Calculated properties

perovskite SrTiO3 with 1 Hf for Ti in 4 formula units, (110) film at +2% biaxial strain, space group P1, pseudocubic axes a ≤ b, single domain at 0 K and fixed strain
functional: DFT-PBEsol
remark: the same calculation in r2SCAN+rVV10 missed its lab check; a very soft mode makes the permittivity uncertain normal to the film; for one orientation of the dopants; the cell is polar, so this may be a frozen ferroelectric's response; omits the quantum motion that keeps real SrTiO3 non-polar
minimum eigenvalue of the total (electronic + ionic) dielectric tensor: 47.8
middle eigenvalue of the static dielectric tensor: 69.8
largest eigenvalue of the static dielectric tensor: 95.4

layered perovskite Sr3Ti2O7 (Ruddlesden-Popper) with 2 La and 2 Na in place of Sr for every 2 formula units, lowest arrangement found, stress-free, space group Cc, the ideal Ruddlesden-Popper cell's axes a ≤ b, single domain at 0 K and fixed strain
functional: DFT-PBEsol
remark: the same calculation in r2SCAN+rVV10 missed its lab check; a very soft mode makes the permittivity uncertain along one axis; the cell is polar, so this may be a frozen ferroelectric's response
minimum eigenvalue of the total (electronic + ionic) dielectric tensor: 18.0
middle eigenvalue of the static dielectric tensor: 79.7
largest eigenvalue of the static dielectric tensor: 97.0

perovskite-phase SrHfO3 with Al occupying 1 of the Hf sites and F occupying 1 of the O sites in 8 formula units, most stable configuration found, fully relaxed, P1 symmetry, pseudocubic a ≤ b ≤ c, clamped single-domain values at 0 K
functional: r2SCAN+rVV10 with PBEsol's Born charges and ε∞
remark: this method missed its lab check
minimum eigenvalue of the total (electronic + ionic) dielectric tensor: 22.9
middle eigenvalue of the static dielectric tensor: 24.8
largest eigenvalue of the static dielectric tensor: 36.4

perovskite (SrTiO3)_8 containing 6 substitutional Hf at Ti positions, one SQS supercell relaxed to zero stress, P21 symmetry, a_pc ≤ b_pc ≤ c_pc, monodomain, fixed-strain response at T = 0 K
functional: DFT-PBEsol
remark: the same calculation in r2SCAN+rVV10 missed its lab check; the cell is polar, so this may be a frozen ferroelectric's response; omits the quantum motion that keeps real SrTiO3 non-polar
minimum eigenvalue of the total (electronic + ionic) dielectric tensor: 32.0
middle eigenvalue of the static dielectric tensor: 39.9
largest eigenvalue of the static dielectric tensor: 52.7

perovskite-type SrTiO3/CaTiO3 superlattice with (001) interfaces, 1 and 1 cation planes in turn, stress-free, space group Pmc21, pseudocubic axes a ≤ b, single domain at 0 K and fixed strain
functional: DFT (LDA)
remark: the same calculation in r2SCAN+rVV10 missed its lab check; the cell is polar, so this may be a frozen ferroelectric's response; omits the quantum motion that keeps real SrTiO3 non-polar
minimum eigenvalue of the total (electronic + ionic) dielectric tensor: 118
middle eigenvalue of the static dielectric tensor: 152
largest eigenvalue of the static dielectric tensor: 221

Sn-substituted Ruddlesden-Popper Sr3Ti2O7 (2 Sn on Ti sites per 2 f.u.), lowest arrangement found, stress-free, space group P21/m, the ideal Ruddlesden-Popper cell's axes a ≤ b, single domain at 0 K and fixed strain
functional: DFT (LDA)
remark: the same calculation in r2SCAN+rVV10 missed its lab check
minimum eigenvalue of the total (electronic + ionic) dielectric tensor: 17.7
middle eigenvalue of the static dielectric tensor: 22.3
largest eigenvalue of the static dielectric tensor: 35.7

cell of 16 MgO formula units in the NaCl structure with 5 Be substituting for Mg, most stable configuration found, fully relaxed, P1 symmetry, pseudocubic a ≤ b ≤ c, clamped single-domain values at 0 K
functional: DFT (LDA)
remark: the same calculation in r2SCAN+rVV10 missed its lab check; the rock-salt cell is probably only metastable; r2SCAN+rVV10 misses the rise in permittivity seen in real (Be,Mg)O films
minimum eigenvalue of the total (electronic + ionic) dielectric tensor: 8.34
middle eigenvalue of the static dielectric tensor: 8.58
largest eigenvalue of the static dielectric tensor: 12.3

perovskite SrTiO3 with 1 La and 1 Li both substituting for Sr per 8 formula units, lowest arrangement found, stress-free, space group Amm2, pseudocubic axes a ≤ b ≤ c, single domain at 0 K and fixed strain
functional: DFT-PBEsol
remark: the same calculation in r2SCAN+rVV10 missed its lab check; the cell is polar, so this may be a frozen ferroelectric's response; omits the quantum motion that keeps real SrTiO3 non-polar
minimum eigenvalue of the total (electronic + ionic) dielectric tensor: 48.4
middle eigenvalue of the static dielectric tensor: 84.9
largest eigenvalue of the static dielectric tensor: 170

perovskite-type SrTiO3/SrHfO3 superlattice with (001) interfaces, 1 and 1 cation planes in turn, stress-free, space group Pc, pseudocubic axes a ≤ b, single domain at 0 K and fixed strain
functional: DFT (LDA)
remark: the same calculation in r2SCAN+rVV10 missed its lab check; the cell is polar, so this may be a frozen ferroelectric's response; its symmetry isn't settled; omits the quantum motion that keeps real SrTiO3 non-polar
minimum eigenvalue of the total (electronic + ionic) dielectric tensor: 41.9
middle eigenvalue of the static dielectric tensor: 59.9
lower bound on the highest principal static permittivity: 64

rutile TiO2 supercell (8 formula units) with 1 Hf substituting for Ti, (110) thin film strained to match IrO2 in plane, Cm phase, a ≤ b in the ideal rutile setting, single-domain state at 0 K, clamped (constant strain)
functional: DFT (LDA)
remark: the same calculation in r2SCAN+rVV10 missed its lab check; functionals give different space groups; for one orientation of the dopants; the cell is polar, so this may be a frozen ferroelectric's response; undoped rutile TiO2 comes out much too soft
minimum eigenvalue of the total (electronic + ionic) dielectric tensor: 119
middle eigenvalue of the static dielectric tensor: 203
largest eigenvalue of the static dielectric tensor: 351

r-TiO2 (rutile phase), (110) film at +1% biaxial strain, space group Imma, the ideal rutile cell's axes a ≤ b, single domain at 0 K and fixed strain
functional: DFT (LDA)
remark: the same calculation in r2SCAN+rVV10 missed its lab check; undoped rutile TiO2 comes out much too soft
minimum eigenvalue of the total (electronic + ionic) dielectric tensor: 144
middle eigenvalue of the static dielectric tensor: 217
largest eigenvalue of the static dielectric tensor: 680

r-TiO2 (rutile phase), (111) film clamped to the lattice of WO2, space group C2/c, the ideal rutile cell's axes a ≤ b, single domain at 0 K and fixed strain
functional: DFT (LDA)
remark: the same calculation in r2SCAN+rVV10 missed its lab check; undoped rutile TiO2 comes out much too soft
minimum eigenvalue of the total (electronic + ionic) dielectric tensor: 41.4
middle eigenvalue of the static dielectric tensor: 76.8
largest eigenvalue of the static dielectric tensor: 135

anatase-type TiO2 with Ti-site co-doping by 1 Ca and 2 Ta per 8 formula units, lowest-energy configuration in the search, zero-stress geometry, symmetry P1, a ≤ b along the parent anatase axes, single-domain crystal at constant strain, 0 K
functional: DFT-PBEsol
remark: the same calculation in r2SCAN+rVV10 missed its lab check; the cell is polar, so this may be a frozen ferroelectric's response
minimum eigenvalue of the total (electronic + ionic) dielectric tensor: 21.1
middle eigenvalue of the static dielectric tensor: 39.7
largest eigenvalue of the static dielectric tensor: 56.6

rutile-type TiO2 with 1 Pb on the Ti sublattice and 2 F on the O sublattice per 8-formula-unit cell, lowest-energy configuration found, relaxed at zero stress, space group Imm2, ideal rutile axes a ≤ b, single domain, clamped, 0 K
functional: r2SCAN+rVV10 with PBEsol's Born charges and ε∞
remark: this method missed its lab check; undoped rutile TiO2 comes out much too soft
minimum eigenvalue of the total (electronic + ionic) dielectric tensor: 14.8
middle eigenvalue of the static dielectric tensor: 33.9
largest eigenvalue of the static dielectric tensor: 54.0

CaTiO3 perovskite, monodomain Pnma phase, (110) film biaxially strained by -2%, pseudocubic setting with a ≤ b, fixed-strain response at 0 K
functional: DFT-PBEsol
remark: the same calculation in r2SCAN+rVV10 missed its lab check; a very soft mode makes the permittivity uncertain normal to the film; functionals disagree over twofold along one direction; r2SCAN+rVV10 overestimates undoped CaTiO3's permittivity
minimum eigenvalue of the total (electronic + ionic) dielectric tensor: 89.8
middle eigenvalue of the static dielectric tensor: 1640
largest eigenvalue of the static dielectric tensor: 2270

Ruddlesden-Popper-type Sr4Ti3O10 with 2 La and 2 Al substituting for Sr and Ti, respectively, per 2 formula units, lowest arrangement found, stress-free, space group P1, the ideal Ruddlesden-Popper cell's axes a ≤ b, single domain at 0 K and fixed strain
functional: DFT (LDA)
remark: the same calculation in r2SCAN+rVV10 missed its lab check; functionals disagree on whether it's polar; the cell is polar, so this may be a frozen ferroelectric's response; its symmetry isn't settled
minimum eigenvalue of the total (electronic + ionic) dielectric tensor: 23.4
middle eigenvalue of the static dielectric tensor: 48.4
largest eigenvalue of the static dielectric tensor: 48.9

rutile-type TiO2 with 2 substitutional Y on the Ti sublattice and 1 vacancy on the O sublattice per 8-formula-unit cell, fully strained single-domain (101) epilayer on RuO2, lowest-energy configuration sampled, SG P1, axes as in ideal rutile, at 0 K and constant strain
functional: DFT (LDA)
remark: the same calculation in r2SCAN+rVV10 missed its lab check; the rutile cell is partly reconstructed; the cell is polar, so this may be a frozen ferroelectric's response; undoped rutile TiO2 comes out much too soft
minimum eigenvalue of the total (electronic + ionic) dielectric tensor: 22.8
middle eigenvalue of the static dielectric tensor: 33.7
largest eigenvalue of the static dielectric tensor: 56.4

rutile-type TiO2 with 2 substitutional Al on the Ti sublattice and 1 vacancy on the O sublattice per 8-formula-unit cell, (110) film commensurately strained to a MoO2 substrate, minimum-energy configuration among those examined, P1, ideal rutile axes ordered a ≤ b, single domain, 0 K, all strains held constant
functional: DFT-PBEsol
remark: the same calculation in r2SCAN+rVV10 missed its lab check; the cell is polar, so this may be a frozen ferroelectric's response; undoped rutile TiO2 comes out much too soft
minimum eigenvalue of the total (electronic + ionic) dielectric tensor: 28.0
middle eigenvalue of the static dielectric tensor: 59.8
largest eigenvalue of the static dielectric tensor: 65.8

rutile TiO2 supercell (8 formula units) with 1 Hf substituting for Ti, fully strained epitaxial (101) film on MoO2, P1 phase, ideal rutile axes, monodomain, T = 0 K, fixed strain
functional: r2SCAN+rVV10 with PBEsol's Born charges and ε∞
remark: this method missed its lab check; for one orientation of the dopants; the cell is polar, so this may be a frozen ferroelectric's response; undoped rutile TiO2 comes out much too soft
minimum eigenvalue of the total (electronic + ionic) dielectric tensor: 73.7
middle eigenvalue of the static dielectric tensor: 154
largest eigenvalue of the static dielectric tensor: 171

perovskite SrTiO3 with 2 La for Sr and 2 Sc for Ti in 8 formula units, one quasi-random cell, stress-free, space group Cc, pseudocubic axes a ≤ b ≤ c, single domain at 0 K and fixed strain
functional: DFT (LDA)
remark: the same calculation in r2SCAN+rVV10 missed its lab check; the cell is polar, so this may be a frozen ferroelectric's response; its symmetry isn't settled; omits the quantum motion that keeps real SrTiO3 non-polar
minimum eigenvalue of the total (electronic + ionic) dielectric tensor: 75.1
middle eigenvalue of the static dielectric tensor: 85.4
largest eigenvalue of the static dielectric tensor: 98.6

perovskite (SrTiO3)_8 containing 4 substitutional Ca at Sr positions, one quasi-random cell, (110) film at +2% biaxial strain, space group P1, pseudocubic axes a ≤ b, single domain at 0 K and fixed strain
functional: r2SCAN+rVV10 with PBEsol's Born charges and ε∞
remark: this method missed its lab check; the perovskite cell's tilts and polarity may come from its cation order; for one orientation of the dopants; the cell is polar, so this may be a frozen ferroelectric's response; omits the quantum motion that keeps real SrTiO3 non-polar
minimum eigenvalue of the total (electronic + ionic) dielectric tensor: 37.2
middle eigenvalue of the static dielectric tensor: 109
largest eigenvalue of the static dielectric tensor: 189

anatase TiO2 with 1 Ga for Ti and 1 interstitial H in 8 formula units, lowest arrangement found, stress-free, space group P1, the ideal anatase cell's axes a ≤ b, single domain at 0 K and fixed strain
functional: DFT (LDA)
remark: the same calculation in r2SCAN+rVV10 missed its lab check
minimum eigenvalue of the total (electronic + ionic) dielectric tensor: 22.5
middle eigenvalue of the static dielectric tensor: 42.5
largest eigenvalue of the static dielectric tensor: 45.6

perovskite (SrTiO3)_8 containing 7 substitutional Zr at Ti positions, single quasirandom supercell, lattice fixed at its zero-stress parameters, P-1 phase, a ≤ b ≤ c in pseudocubic notation, single-domain state at 0 K
functional: DFT (LDA)
remark: the same calculation in r2SCAN+rVV10 missed its lab check; omits the quantum motion that keeps real SrTiO3 non-polar
minimum eigenvalue of the total (electronic + ionic) dielectric tensor: 48.4
middle eigenvalue of the static dielectric tensor: 51.1
largest eigenvalue of the static dielectric tensor: 66.2

CaHfO3 perovskite, film orientation: (111), biaxial strain: +2%, SG: P21/c, axes: pseudocubic a ≤ b ≤ c, T: 0 K, single domain, constant strain
functional: DFT (LDA)
remark: not checked against measurements
minimum eigenvalue of the total (electronic + ionic) dielectric tensor: 24.5
middle eigenvalue of the static dielectric tensor: 25.8
largest eigenvalue of the static dielectric tensor: 47.8

rutile TiO2 with 4 interstitial H and 1 Ti vacancy in 8 formula units, lowest arrangement found, stress-free, space group P1, the ideal rutile cell's axes a ≤ b, single domain at 0 K and fixed strain
functional: r2SCAN+rVV10 with PBEsol's Born charges and ε∞
remark: this method missed its lab check; undoped rutile TiO2 comes out much too soft
minimum eigenvalue of the total (electronic + ionic) dielectric tensor: 56.1
middle eigenvalue of the static dielectric tensor: 60.1
largest eigenvalue of the static dielectric tensor: 96.8

rutile TiO2 supercell (8 formula units) with 1 Ge substituting for Ti, stress-free, space group C2/m, the ideal rutile cell's axes a ≤ b, single domain at 0 K and fixed strain
functional: DFT (LDA)
remark: the same calculation in r2SCAN+rVV10 missed its lab check; undoped rutile TiO2 comes out much too soft
minimum eigenvalue of the total (electronic + ionic) dielectric tensor: 123
middle eigenvalue of the static dielectric tensor: 132
largest eigenvalue of the static dielectric tensor: 152

perovskite (SrHfO3)_8 containing 1 substitutional Mg at Sr positions, stress-free, space group Pm, pseudocubic axes a ≤ b ≤ c, single domain at 0 K and fixed strain
functional: DFT-PBEsol
remark: the same calculation in r2SCAN+rVV10 missed its lab check
minimum eigenvalue of the total (electronic + ionic) dielectric tensor: 24.3
middle eigenvalue of the static dielectric tensor: 27.4
largest eigenvalue of the static dielectric tensor: 29.8

perovskite SrTiO3 with 4 Ca for Sr in 8 formula units, one quasi-random cell, (110) film clamped to the lattice of SrRuO3, space group P1, pseudocubic axes a ≤ b, single domain at 0 K and fixed strain
functional: r2SCAN+rVV10 with PBEsol's Born charges and ε∞
remark: this method missed its lab check; the perovskite cell's tilts and polarity may come from its cation order; functionals give different space groups; for one orientation of the dopants; the cell is polar, so this may be a frozen ferroelectric's response; omits the quantum motion that keeps real SrTiO3 non-polar
minimum eigenvalue of the total (electronic + ionic) dielectric tensor: 39.6
middle eigenvalue of the static dielectric tensor: 204
largest eigenvalue of the static dielectric tensor: 1120

rutile TiO2 with 3 Sc for Ti and 1 interstitial Sc in 12 formula units, lowest arrangement found, stress-free, space group P1, the ideal rutile cell's axes a ≤ b, single domain at 0 K and fixed strain
functional: DFT (LDA)
remark: the same calculation in r2SCAN+rVV10 missed its lab check; the rutile cell can't hold a distortion that may lower it; undoped rutile TiO2 comes out much too soft
minimum eigenvalue of the total (electronic + ionic) dielectric tensor: 45.0
middle eigenvalue of the static dielectric tensor: 53.4
largest eigenvalue of the static dielectric tensor: 79.0

rutile TiO2 with 2 Al for Ti and 1 O vacancy in 8 formula units, lowest arrangement found, (100) film at +2% biaxial strain, space group P1, the ideal rutile cell's axes, single domain at 0 K and fixed strain
functional: DFT (LDA)
remark: the same calculation in r2SCAN+rVV10 missed its lab check; undoped rutile TiO2 comes out much too soft
minimum eigenvalue of the total (electronic + ionic) dielectric tensor: 28.8
middle eigenvalue of the static dielectric tensor: 31.7
largest eigenvalue of the static dielectric tensor: 89.9

rutile-type TiO2 with 2 substitutional Dy on the Ti sublattice and 1 vacancy on the O sublattice per 16-formula-unit cell, energetically most favorable arrangement found, no external stress, P1 space group, axes of the rutile parent cell with a ≤ b, single-domain fixed-cell response at 0 K
functional: DFT-PBEsol
remark: the same calculation in r2SCAN+rVV10 missed its lab check; the rutile cell is partly reconstructed; the rutile cell can't hold a distortion that may lower it; the cell is polar, so this may be a frozen ferroelectric's response; undoped rutile TiO2 comes out much too soft
minimum eigenvalue of the total (electronic + ionic) dielectric tensor: 34.9
middle eigenvalue of the static dielectric tensor: 78.9
largest eigenvalue of the static dielectric tensor: 142

a (110) superlattice of rutile TiO2 and HfO2, 3 and 1 cation planes in turn, stress-free, space group Pm, the ideal rutile cell's axes a ≤ b, single domain at 0 K and fixed strain
functional: r2SCAN+rVV10 with PBEsol's Born charges and ε∞
remark: this method missed its lab check; the rutile cell can't hold a distortion that may lower it; the cell is polar, so this may be a frozen ferroelectric's response; undoped rutile TiO2 comes out much too soft
minimum eigenvalue of the total (electronic + ionic) dielectric tensor: 27.9
middle eigenvalue of the static dielectric tensor: 82.7
largest eigenvalue of the static dielectric tensor: 244